First-principles data

YPt2Cu (I4/mmm), (100) slab, film thickness 10.2 Å
functional: LDA
E_vac − EF: 4.1 eV

PtNiCu2 (I4/mmm), zinc dopant on a nickel site (Zn(Ni)), substituted fraction x = 1/8
functional: PBEsol+DMFT
largest persistent d-electron local moment in the paramagnet: 0.416 Bohr magnetons
instantaneous d-shell moment (maximum over sites): 1.019 Bohr magnetons

SrAlSiN3 (P21)
functional: DD-r2SCANH
computed maximum bandgap in the neighbourhood of the Fermi energy: 5.451 eV
computed energy of the lowest unoccupied state relative to the highest occupied state: 5.451 eV

YScAs (P4/nmm), (101) slab, film thickness 10.8 Å
functional: HSE06
density of states N(E) averaged over approximately EF ± 0.2 eV: 0.735 states/eV per atom

YNiSi (I41md), cobalt dopant on a nickel site (Co(Ni)), substituted fraction x = 1/10
functional: PBEsol
substitution energy E_sub: 0.5 eV

La3Rh2Pt7 (C2/m), neutral Pt vacancy (6-fold site), 36-atom cell
functional: r²SCAN
density of states N(E) averaged over approximately EF ± 0.4 eV: 0.712 states/eV per atom

AcFI2, free-standing 2D crystal
functional: r²SCAN
electron affinity (EA): 3.1 eV

double perovskite Ba2YSbO6, lanthanum dopant on an yttrium site (La(Y)), substituted fraction x = 1/4
functional: HSE06
lattice parameter along the a axis: 8.475 angstrom
avg. dopant–NN distance (6 neighbors): 2.297 angstrom
ΔV/V (per-atom volumes): 2.211 %

Rb2RuI6 (Fm-3m)
functional: OFR2
maximum site-projected spin moment: 1.358 Bohr magnetons

TiMo3Se4Te4 (P3m1), S substituting for Se (site 2 of 4), 1 in 12
functional: r2SCAN+rVV10
substitution energy E_sub: -0.3 eV

Ga4Al4AsSb7 (P1), neutral antisite arsenic on the gallium sublattice (As(Ga)) (site 1 of 4), 32-atom cell, μi = μi(pure element)
functional: LDA
remark: doubtful: it includes the strain energy of another functional's geometry
E_form: 1.3 eV

SiGe (Pmm2), phosphorus dopant on a silicon site (P(Si)) (site 3 of 5), substituted fraction x = 1/16
functional: r2SCAN+rVV10
substitution energy E_sub: 0.6 eV

Mg2Zn6Se3STe4 (Fmm2)
functional: SevenNet-l3i5 (machine-learned potential)
polycrystalline transverse sound velocity: 2.041 km s⁻¹
θD from elastic constants: 226.9 K

Sn2ZnO3 (Pmmn), sheet, 1 layer
functional: rVV10
cleavage energy Ecl: 0.3 J m-2

SrIn2SnO6 (R-3)
functional: MACE-MPA-0 (machine-learned potential)
elastic modulus C44: 26.64 GPa
Poisson's ratio νH in the Hill approximation: 0.285
polycrystalline longitudinal elastic wave velocity vl: 5.127 km s⁻¹
polycrystalline transverse sound velocity: 2.810 km s⁻¹
θD from elastic constants: 369.2 K

WReS4, sheet
functional: LDA
remark: doubtful: it includes the strain energy of another functional's geometry
ΔHf: -0.7 eV/atom